When Sn replacing Si complexed with an O interstitial in low quartz (silicon dioxide) (charge +2, spin 1, about C1 symmetry, nucleus: O with 1 O at 1.22 Å and 1 Si at 1.92 Å, 1.22 Å from the atom with the most spin) is calculated with HSE, the isotropic ¹⁷O hyperfine coupling a is -43.2 MHz, the axial ¹⁷O hyperfine coupling b (A∥ = a + 2b) is 33.4 MHz, the quadrupole coupling eQVzz/h of ¹⁷O is -10.1 MHz, the field-gradient asymmetry η is 0.21, the net spin on the atom (in its Voronoi cell) is 0.708 electrons and the net s spin on the atom (in its PAW sphere) is 0.014 electrons.
When a C atom (bonded to 3 H and C; 3.8 Å above the adsorbate-free surface's top heavy atom) of intact adsorbed acetylacetone (enol) on Mo(110) with one threefold-site O atom per two top-layer Mo atoms (2×1 periodicity) (at a coverage of 0.89/nm²) is calculated with r2SCAN on r2SCAN+rVV10 geometries (remark: at best metastable, as a reacted form is lower), the Bader charge of C (ground state) is 0.05 e.
We ran rev-vdW-DF2 on the band of the Si-H stretch of SiH bonded to two Cl and Si (one mode per cell) at the reacting site after the step SiH2Cl2(g) → SiHCl2* + H* (at two bonded surface atoms (bare Si and bare Si)) on otherwise hydrogen-covered silicon (110) face (1.3 nm² supercell) (remark: the product may have lower forms) and found that its harmonic wavenumber is 2175 cm-1.
We ran r2SCAN+rVV10 on a Si atom (in H3NSi3; bonded to H and N, and to 2 Ru of the surface; one of 2 alike) of reacted trisilylamine (split into H6NSi3 (on Ru) and 3 × H (on Ru)) on bare Ru(0001) slab (at a coverage of 0.99/nm²) (remark: other products may be lower) and found that its bond length Si-H is 1.49 Å, its bond length Si-N is 1.80 Å, its shortest bond length Si-Ru (to the surface) is 2.35 Å, its longest bond length Si-Ru (to the surface) is 2.43 Å and its height above the adsorbate-free surface's top heavy atom is 1.9 Å.
We ran r²SCAN on an O atom (bonded to 3 In and 1 Ga; 3.56 Å from the defect) at an O vacancy (charge +2; the missing O was bonded to 1 In, 1 Ga and 2 Zn; nearest metals In at 2.4 Å, Zn at 2.4 Å, Ga at 2.6 Å, Zn at 3.0 Å and Zn at 3.2 Å) in non-crystalline InGaZnO₄ formed by cooling at 270 kelvin per picosecond (remark: not checked against measurements; a learned potential made the glass; without the cell's charged background, about 0.2 eV higher per unit of positive charge; with the core hole its sign may differ) and found that its initial-state O 1s binding-energy shift (relative to its element's mean in the defect-free film) is 0.20 eV and its initial-state O 1s binding-energy shift (relative to the same atom without the defect) is 0.06 eV.
We ran GGA-PBEsol on interstitial N in Zr₄Al₃ in P6/mmm, hexagonal (remark: not checked against measurements) and found that its formation energy relative to that of N's most stable site (extreme Zr-rich limit, where a native defect costs no energy) is 0.00 eV, its formation energy relative to that of N's most stable site (extreme Al-rich limit, where a native defect costs no energy) is 0.00 eV and its formation energy relative to that of N's most stable site (chemical potentials midway between their two extremes) is 0.00 eV.
We ran ωB97M-V without VV10//ωB97X-D3(BJ) on gaseous FeCl2(CO)4 (name: tetracarbonyldichloroiron) (remark: not checked against measurements) and found that its mean static electronic polarizability is 16.5 Å³.
When Tc replacing Si in 4H-silicon carbide (at the h site of Si, total magnetic moment 1 μ_B for q = 0 and 0 μ_B for q = -1) is calculated with HISS (remark: such values missed their lab check), the relaxation energy (charge 0, from the geometry of charge -1) is 0.28 eV, the Huang Rhys factor (charge 0, from the geometry of charge -1) is 3.6, the effective phonon energy (charge 0, along the 0/-1 configuration coordinate) is 66 meV, the relaxation energy (charge -1, from the geometry of charge 0) is 0.27 eV, the Huang Rhys factor (charge -1, from the geometry of charge 0) is 3.5 and the effective phonon energy (charge -1, along the 0/-1 configuration coordinate) is 65 meV.
When the Si vacancy in zircon-type hafnium orthosilicate (charge +1, spin 3/2, about Cs symmetry, nucleus: O with 1 O at 1.31 Å and 2 Hf at 2.21 to 2.84 Å, 6.54 Å from the atom with the most spin) is calculated with HSE (remark: this charge is never the stable one; a lower, rearranged state exists; the state is in doubt; the ground state is unsure), the isotropic ¹⁷O hyperfine coupling a is -14.4 MHz, the axial ¹⁷O hyperfine coupling b (A∥ = a + 2b) is -30.6 MHz, the net spin on the atom (in its Voronoi cell) is 0.526 electrons, the net s spin on the atom (in its PAW sphere) is 0.009 electrons and the net p spin on the atom (in its PAW sphere) is 0.435 electrons.
We ran transition-state theory on ωB97M-V//r2SCAN+rVV10 on the reaction O-H* + Hf(MeCp)2Me(OMe) → O-Hf(MeCp)2Me* + MeOH (Hf(MeCp)2Me(OMe) = methoxo(methyl)bis(methylcyclopentadienyl)hafnium) on amorphous HfO2 with 6.7 OH per nm² (1.19 nm² cell, gas at 10 Pa) (remark: not checked against measurements; one patch of a glass that a learned potential made) and found that its Arrhenius activation energy of desorption of the gaseous product (250 °C) is 0.57 eV and its log10 of the rate constant of desorption of the gaseous product in s⁻¹ (250 °C) is 10.1.
We ran ωB97M-V//ωB97X-D3(BJ) on the gas-phase dissociation SiF4(thf)⁺ (in loosely held pieces) → SiF4⁺ + THF (thf: tetrahydrofuran) (remark: not checked against measurements) and found that its dissociation energy at 0 K is 6.06 eV.
We ran r2SCAN + transition-state theory with r2SCAN vibrations on the Rh vacancy on Si-terminated MnP-type RhSi(011) (ideal cut, lowest-energy termination) (remark: this method missed its lab check on pure metals' adatoms; a lower path may exist) and found that its log10 of the defect's own diffusion coefficient in cm²/s at 300 °C (along [100]) is -17.6, its log10 of the surface mass-transport diffusivity δD in cm³/s at 100 °C (along [100], stoichiometric crystal) is -53.5, its log10 of the surface mass-transport diffusivity δD in cm³/s at 300 °C (along [100], stoichiometric crystal) is -37.4 and its log10 of the surface mass-transport diffusivity δD in cm³/s at 400 °C (along [100], stoichiometric crystal) is -32.9.
When the isolated neutral Cl–Re diatomic system (lowest electronic state found, unrestricted calculation) is calculated with scalar-relativistic CCSD(T) (remark: unlike r2SCAN's), the net number of unpaired spins (1.4 Å apart) is 0.00.
When Bi adatom (single atom) on defect-free freestanding graphene is calculated with r2SCAN+rVV10 (remark: not checked against measurements), the barrier to pass through the sheet from where it lands is 13.95 eV.
When the reaction cyclo[C(CH3)CH2CH2CHCH]* → MeCpH* + H* on Ir(211) (MeCpH: 1-methylcyclopentadiene) is calculated with RPBE//rev-vdW-DF2, the activation barrier from the adsorbed reactant is 0.33 eV.
When an O vacancy with added H near the interface of amorphous Al2O3 on amorphous InGa3Zn2O8 (1.1 Å into the amorphous InGa3Zn2O8 from interface 1) is calculated with HSE (remark: one site in one model; a lower structure may be missing; the passivant doesn't stay bonded at the defect; includes a wider rearrangement of the stack; an unsure charge correction; not checked against measurements), the binding energy (positive if bound) relative to interstitial H 5.5 Å into the amorphous InGa3Zn2O8 (Fermi level at the VBM of amorphous InGa3Zn2O8) is 0.24 eV, the binding energy (positive if bound) relative to interstitial H 5.5 Å into the amorphous InGa3Zn2O8 (Fermi level at mid-gap of amorphous InGa3Zn2O8) is 0.24 eV and the binding energy (positive if bound) relative to interstitial H 5.5 Å into the amorphous InGa3Zn2O8 (Fermi level at the CBM of amorphous InGa3Zn2O8) is 0.24 eV.
When Be replacing Al in wurtzite aluminum nitride in P6₃mc, hexagonal (ground-state configuration in each charge state) is calculated with DD-r2SCAN (remark: not checked against measurements), the lowest principal value of the elastic dipole (positive if it expands the crystal) (charge 0) is -3.5 eV, the middle principal value of the elastic dipole (positive if it expands the crystal) (charge 0) is -3.5 eV and the highest principal value of the elastic dipole (positive if it expands the crystal) (charge 0) is -0.3 eV.
We ran scalar-relativistic r2SCAN on the isolated neutral Tc–Lu diatomic system (lowest electronic state found, unrestricted calculation) and found that its expectation value of S² (0.8 Å apart) is 0.00, its expectation value of S² (0.9 Å apart) is 0.00, its expectation value of S² (1 Å apart) is 0.00, its expectation value of S² (1.1 Å apart) is 0.00, its expectation value of S² (1.2 Å apart) is 0.00 and its expectation value of S² (1.3 Å apart) is 0.00.
We ran HSE06 on r2SCAN+rVV10 geometries on polar orthorhombic (Pca21) ZrO2 with Al on 3.12% of the cation sites and F on 1.56% of the anion sites (stress-free, one quasi-random Zr31AlO63F cell, uniform polarization reversal with the polar and spacer layers swapping roles) (remark: not checked against measurements; the band's highest image may be no saddle; may be too low, as this method's own top may lie elsewhere; another path to the same state is lower) and found that its switching barrier is 33.0 meV per formula unit.
We ran r2SCAN+rVV10 on a magnesium film strained to the in-plane lattice constant of monolayer WSe₂ (remark: this method missed its lab check on wetting) and found that its energy per atom to add monolayer 1 from the unstrained bulk metal (negative if it wets) is 0.48 eV, its energy per atom to add monolayer 2 from the unstrained bulk metal is 0.08 eV, its energy per atom to add monolayer 3 from the unstrained bulk metal is 0.04 eV, its change in surface energy from the first monolayer, against the bulk metal is 0.81 J/m² and its binding energy per atom of the first monolayer against free atoms (positive if bound) is 1.34 eV.
When an O atom (neighbours Ga at 1.82 Å (which has 4 O), Zn at 1.89 Å (3 O), In at 2.11 Å (6 O)) in amorphous In-Ga-Zn oxide (In:Ga:Zn = 1:1:2) (defect-free, quenched sample 4, 1 eV broadening, energy scale calibrated to ZnO's measured peak) is calculated with LAK with a full core hole on r2SCAN geometries (remark: such values missed their lab check; a learned potential made the glass), the onset of the O K-edge absorption (where the cross-section reaches 0.25 Mb) is 531.85 eV, the centroid of the O K-edge absorption (over 528 to 548 eV) is 538.68 eV, the peak energy of the O K-edge absorption (1st of 3 peaks) is 533.3 eV, the peak energy of the O K-edge absorption (2nd of 3 peaks) is 537.0 eV and the peak energy of the O K-edge absorption (3rd of 3 peaks) is 539.2 eV.
We ran B2GP-PLYP-D3(BJ)//ωB97X-D3(BJ) on gaseous PtCl3⁻ (singlet, anion of: platinum trichloride) and found that its electronic energy of the triplet relative to the singlet is 0.46 eV.
When the reaction N-H* + butanal → N-(butanal·H)* on amorphous Si3N4 with 4.3 NH2 and 4.3 NH per nm² (1.16 nm² cell) is calculated with r2SCAN+rVV10 (remark: not checked against measurements; includes a surface proton's move; its edge-sharing tetrahedra may be unusually reactive; one patch of a glass that a learned potential made; the slab has a lower form), the reaction energy (from the separated reactants to the adsorbed products, with the surface annealed) is -0.24 eV.
We ran HSE06 on r2SCAN geometries on a Ga atom (bonded to 4 O; 2.62 Å from the defect) at interstitial H (charge +1; as a hydroxyl; nearest metals Zn at 2.4 Å, Zn at 2.5 Å, Ga at 2.6 Å, In at 2.7 Å and In at 2.8 Å) in amorphous InGaZnO_x (In/Ga/Zn molar ratio 4/2/3) (remark: such values missed their lab check; a learned potential made the glass) and found that its quadrupole coupling C_Q of ⁷¹Ga is 10.2 MHz.
When gaseous GaMe2(SiH3) (name: dimethyl(silyl)gallium) is calculated with ωB97M-V without VV10//ωB97X-D3(BJ), the dipole moment is 1.07 D.
We ran r²SCAN on rhombohedral InGaZnO₄ (R3m) with Ge substituting for 11.1% of the Ga (1.4×10²¹ dopants per cm³) (crystal with separate Ga and Zn layers, neutral dopants in a periodic supercell, undoped r2SCAN lattice parameters, without SOC) (remark: the same calculation in HSE06 missed its lab check) and found that its optical effective mass along c (undoped host with as many electrons in rigid bands) is 0.519 m_e and its optical effective mass perpendicular to c (undoped host with as many electrons in rigid bands) is 0.444 m_e.
We ran ωB97M-V without VV10//ωB97X-D3(BJ) on gaseous Ga(OMe)3 (name: trimethoxogallium) (remark: not checked against measurements) and found that its mean static electronic polarizability is 11.5 Å³.
When a shorted capacitor of wurtzite AlN (0001) between Al(111) electrodes (6 cation planes thick, fcc Al strained to fit the film, abrupt single-domain model, at the interface that the polarization points away from) is calculated with r2SCAN+rVV10 (remark: not checked against measurements; an electrode reconstructed), the distance from the film's outermost cations to the electrode's first plane is 2.85 Å, the buckling of the electrode's first plane is 2.00 Å, the Bader charge of the nearer half of the electrode is 6.90 e/nm², the mean Bader charge of the film's outermost N is -2.41 e and the greatest height of the film's N beyond its outermost cations is 0.62 Å.
We ran scalar-relativistic CCSD(T) on the isolated neutral Ti–Y diatomic system (pair energy minus the sum of the isolated-atom energies, lowest state found) (remark: not checked against measurements) and found that its interaction energy (0.8 Å apart) is 316.7 eV, its interaction energy (0.9 Å apart) is 195.2 eV, its interaction energy (1 Å apart) is 124.8 eV, its interaction energy (1.1 Å apart) is 80.04 eV, its interaction energy (1.2 Å apart) is 51.67 eV and its interaction energy (1.3 Å apart) is 33.32 eV.
When the reaction Ru(chd)(CO)3 → Ru(chd)(CO)2* + CO (neutral ligand's displacement; chd = 1,3-cyclohexadiene) on hydroxylated α-Al2O3(0001), with 15.3 bridging OH per nm² (1.37 nm² cell) is calculated with rev-vdW-DF2//r2SCAN+rVV10 (remark: not checked against measurements), the adsorption energy before reaction (negative if bound) is -0.64 eV, the reaction energy (from the separated reactants to the separated products) is 1.37 eV, the reaction energy (from the separated reactants to the separated products, at the best site found) is 0.70 eV, the reaction energy (from the separated reactants to the adsorbed products, before desorption) is 1.13 eV and the desorption energy of the gaseous product is 0.23 eV.
We ran PBEsol ΔSCF on HSE06 geometries on an added O atom (bonded to 1 H at 0.96 Å and 1 Si at 1.65 Å with an angle of 114°; 0.3 Å into the amorphous SiO2 from the interface) at a regular Si-Si bond with added H and OH (charge 0; 0.6 Å into the Si from the interface) in a stack of model 2 of the SiO₂/Si(001) interface (remark: atoms' shifts narrowly missed their lab check; one small model of the interface) and found that its core-level O 1s binding-energy shift (relative to the mean line inside the amorphous SiO2 without the defect) is -0.68 eV, its initial-state part of the O 1s shift (relative to the mean line inside the amorphous SiO2 without the defect) is 0.00 eV and its final-state (screening) part of the O 1s shift (relative to the mean line inside the amorphous SiO2 without the defect) is -0.68 eV.
When an isolated [2-1-10] wire in vacuum, 0.92 nm in diameter, of tantalum mononitride in P-6m2, hexagonal (18 atoms/cell, cell formula Ta₉N₉) is calculated with r²SCAN (remark: magnetic here, unlike the bulk, perhaps spuriously; functionals differ widely on its moments), the largest atomic magnetic moment is 0.60 μB, the lowest atomic magnetic moment (negative if opposed to the largest) is -0.08 μB and the net sum of the atomic magnetic moments (per 18-atom cell) is 0.94 μB.